- Si, (Bi_Si–Te_Si) defect complex: HSE06 total magnetisation (charge state +3) 0 μB, total magnetisation (charge state +1) 0 μB, total magnetisation (charge state 0) 1 μB
- monoclinic ZrO2 [P21/c], Ge on Zr's site next to Ge on Zr's site: HSE06 total magnetisation (charge state +1) 1 μB, total magnetisation (charge state 0) 0 μB, total magnetisation (charge state -2) 0 μB, total magnetisation (charge state -4) 0 μB